formula & space group & theory & lowest zone-center optical phonon frequency (negative if imaginary) [cm⁻¹] \\
\hline
Ni$_2$VPO$_7$ & Cm, No. 8 & HISS & 135.4 \\